Ba2SrO3 in Immm, (101) surface | r²SCAN | surface formation energy: 0.6 J m⁻²